Simulation summary

Crystal & Symmetry & Functional & Remark & Maximum local moment m$_{max}$ [μ_B] & μ$_{0M}$ [T] & Energy of the lowest non-ferromagnetic order relative to the ferromagnetic state [meV per magnetic atom] \\
\hline
monoclinic sodium manganese aluminum oxide NaMn$_{3}$AlO$_{8}$ & P2$_{1}$, monoclinic & DFT-HSE06 & the magnetic order is undecided & 2.57 & 0.00 & -12 \\